Calculated properties

| Crystal | Space group | Case | Theory | Remark | Result |
|---|---|---|---|---|---|
| orthorhombic PuPb | Cmmm | - | PBEsol | doubtful | heat of formation -0.36 eV atom⁻¹ |
| tetragonal ZrNbPd12Sb2 | I4/mmm | [100] axis strained by +1.6%, remaining dimensions unchanged | PBEsol | - | density of states N(E) averaged over approximately EF ± 0.4 eV 0.499 states/eV per atom; energy relative to the unstrained structure 2.979 meV/atom; longitudinal stress in uniaxial tension (+) or compression (−) 3.772 GPa |
| tetragonal Co3AgNi4 | P4/mmm | - | MACE-MPA-0 (machine-learned potential) | - | elastic modulus C44 102.5 GPa; νH 0.290; longitudinal acoustic velocity (polycrystalline average) 5.781 km s⁻¹; transverse acoustic velocity vT in polycrystalline form 3.144 km s⁻¹; θD^el 458.3 K |
| Y4SiPTe2 | Imma | - | PET-OMAD-S (machine-learned potential) | - | bulk elastic modulus 70 GPa |